With MACE-MPA-0 (machine-learned potential), we obtain for La4HfZr3O14 (R-3m) a bulk modulus K of 166 GPa.